Within r²SCAN, LaAl (111) [Cmcm, #63] is found to have a γ$_{surf}$ of 1.1 J/m^2.

Within r²SCAN, Zr$_{4}$Ir (310) [I4/m, #87] is found to have a γ$_{surf}$ of 1.7 J/m^2.

Within GGA-PBEsol, TiGe (211) [Pnma, #62] is found to have a γ$_{surf}$ of 1.6 J/m^2.

Within r²SCAN, Rb$_{2}$SiS$_{3}$ (110) [C2/m, #12] is found to have a γ$_{surf}$ of 0.2 J/m^2.